Simulation summary

At the optB88-vdW level, intermetallic Sc2Al [#194] (+0.5% (10-10) biaxial strain) shows a mean density of states in a window of roughly ±0.2 eV centred on E_F of 1.373 states/eV per atom.
At the r2SCAN level, Mn2Co4AlGe [R-3m] shows a mean density of states in a window of roughly ±0.2 eV centred on E_F of 0.416 states/eV per atom, a spin polarization near the Fermi level of 62.34 %, a VRH shear modulus G of 115.6 GPa, an isotropic Young's modulus in the Voigt–Reuss–Hill (VRH) scheme of 291.7 GPa, a C11 of 386.6 GPa and a C12 of 127.1 GPa.
According to PBEsol, Zn4Ga2N [I41/amd] has a mean density of states in a window of roughly ±0.4 eV centred on E_F of 0.251 states/eV per atom.
At the PBEsol level, intermetallic Ti3VMo4Pd4 [#2] shows a volume of 14.9 Å3/atom.